{"formula": "the transition state in the aqueous cleavage of the Si-C bond of Si(CH3)3-CH3 (a cluster model of a low-k organosilicate) by HF2⁻", "case": "3 further explicit waters, etchant at 1 mol/L, direct path with no adduct; at this point: Si-F forms, Si-C breaks and H transfer", "xc": "ωB97M-V/SMD//B3LYP-D4", "WBI(Si–C_leaving)": 0.41, "intrinsic atomic orbital partial charge on the central silicon atom [e]": 1.46, "IAO atomic charge on the departing C atom [e]": -0.92, "Wiberg bond index of the forming Si–F bond": 0.31}
{"formula": "second transition state in the aqueous cleavage of the Si-C bond of Si(CH2SiH3)2F-CH2SiH3 (a cluster model of SiC or SiCO) by water", "case": "3 further explicit waters, in pure water, associative path; at this point: H transfer", "xc": "ωB97M-V/SMD//B3LYP-D4", "WBI(Si–C_leaving)": 0.69, "intrinsic atomic orbital partial charge on the central silicon atom [e]": 1.57, "IAO atomic charge on the departing C atom [e]": -1.10}
{"formula": "intermediate in the aqueous cleavage of the Si-C bond of Si(OH)3-CH2SiH3 (a cluster model of SiC or SiCO) by OH⁻", "case": "6 further explicit waters, etchant at 1 mol/L, associative path; at this point: adduct", "xc": "ωB97M-V/SMD//B3LYP-D4", "WBI(Si–C_leaving)": 0.72, "intrinsic atomic orbital partial charge on the central silicon atom [e]": 1.76, "IAO atomic charge on the departing C atom [e]": -1.11}
{"formula": "second intermediate in the aqueous cleavage of the Si-C bond of Si(OH)F2-CH3 (a cluster model of a low-k organosilicate) by HF2⁻", "case": "3 further explicit waters, etchant at 1 mol/L, associative path; at this point: adduct", "xc": "ωB97M-V/SMD//B3LYP-D4", "WBI(Si–C_leaving)": 0.71, "intrinsic atomic orbital partial charge on the central silicon atom [e]": 1.86, "IAO atomic charge on the departing C atom [e]": -0.91}